r2SCAN predicts that a substitutional Pb impurity at the In site in hexagonal InGaO$_{3}$ (space group P6$_{3}$/mmc, no. 194) (16.7% Pb-doped) has a total spin moment m$_{s}$ of the cell of 0.938 μ_B and a maximum local spin moment of 0.197 μ_B.

HSE06 gives a (001)-oriented surface of Ag$_{2}$Te$_{3}$ (space group Immm, no. 71) (9.9 Å thick) (remark: doubtful: it includes the strain energy of another functional's geometry) a specific surface energy of 0.14 J m⁻².